According to r²SCAN, intermetallic Ag7Au3Al in P3m1 has an interband ε2 (0.5 eV) of 153, an interband ε2 (0.75 eV) of 64, an interband ε2 (1 eV) of 46, an interband ε2 (1.25 eV) of 25, an interband ε2 (1.5 eV) of 14 and an interband ε2 (2 eV) of 6.3. According to r²SCAN, HfPdCuAl in P-6m2 has a wavelength (dip in reflectance) of 410 nm and a reflectance (dip in reflectance) of 41 %.